Simulation summary

W replacing Hf near the interface of amorphous HfO2 on a single WSe2 layer (d = 3.4 Å from interface 1 into a-HfO2, local coordination 6 × O) was studied in HSE06+D3(BJ) (remark: one site in one model; this method missed its lab check; includes rebonding), where its frozen-geometry +1 → 0 transition level above the valence-band top of monolayer WSe2 equals 2.10 eV, its Franck-Condon shift in the final state of the +1 → 0 charge transition equals 0.84 eV, its frozen-geometry 0 → +1 transition level above the valence-band top of monolayer WSe2 equals 0.24 eV, its Franck-Condon shift in the final state of the 0 → +1 charge transition equals 1.02 eV and its 1D configuration coordinate offset ΔQ, charge states +1/0 equals 6.1 amu^½ Å.

Within HSE06+D3(BJ), a selenium vacancy close to the a-Al2O3/ML-WSe2 interface (depth 1.5 Å in the WSe2 monolayer from interface 2, 3 W neighbours) (remark: one site in one model; this method missed its lab check; includes rebonding) is found to have a frozen-geometry 0 → -1 transition level above the valence-band top of monolayer WSe2 of 1.45 eV, a Franck-Condon shift in the final state of the 0 → -1 charge transition of 0.26 eV, a frozen-geometry -1 → 0 transition level above the valence-band top of monolayer WSe2 of 0.91 eV, a Franck-Condon shift in the final state of the -1 → 0 charge transition of 0.27 eV and a 1D configuration coordinate offset ΔQ, charge states 0/-1 of 5.1 amu^½ Å.